DFT results

formula & space group & case & theory & remark & result \\
\hline
Y2GeSiO7 & Cm & +0.5% biaxial strain in the (010) plane & DFT-r2SCAN & doubtful & hole mass (harmonic mean over directions) 3.040 m_e \\
BiGaSe2Te & No. 8 & - & DFT-r2SCAN & - & hole mass (harmonic mean over directions) 0.274 m_e \\
GeSi3O8 & C2 & - & DFT (LDA) & - & hole mass (harmonic mean over directions) 2.401 m_e \\
YGa3Al2N6 & No. 156 & - & DFT-PBEsol & doubtful & hole mass (harmonic mean over directions) 0.858 m_e \\
ZrO2 & No. 137 & -3.6% biaxial strain in the (110) plane & BLYP & doubtful & hole mass (harmonic mean over directions) 1.107 m_e \\
SrCaO2 & No. 187 & -1% uniaxial strain along [1-100] & DFT-PBEsol & - & hole mass (harmonic mean over directions) 0.772 m_e; energy relative to the unstrained cell 0.727 meV/atom; uniaxial stress, positive in tension -1.399 GPa \\
La3ScO6 & No. 146 & - & DFT-r2SCAN & - & hole mass (harmonic mean over directions) 1.624 m_e \\
Zn6SSe3Te2 & No. 156 & at 1.5 GPa & PW91 & - & hole mass (harmonic mean over directions) 0.226 m_e \\
Sn2SSe & Pmn21 & -0.5% uniaxial strain along [001] & rev-vdW-DF2 & - & hole mass (harmonic mean over directions) 0.239 m_e; energy relative to the unstrained cell 0.059 meV/atom; uniaxial stress, positive in tension -0.127 GPa \\
Li2ZrMoO6 & No. 146 & - & DFT-PBE & - & hole mass (harmonic mean over directions) 2.149 m_e \\
Cd2BeSe3 & P3m1 & - & DFT (LDA) & - & hole mass (harmonic mean over directions) 0.237 m_e; shear modulus (Hill average) 18.26 GPa; Young's modulus (Hill average) 50.01 GPa; elastic constant C11 82.96 GPa; elastic constant C12 45.61 GPa \\
Sn2SiGe7C10 & No. 5 & +2.25% shear strain between [100] and [001] & DFT-PBE & - & hole mass (harmonic mean over directions) 0.373 m_e; energy relative to the unstrained cell 3.437 meV/atom; shear stress 3.804 GPa \\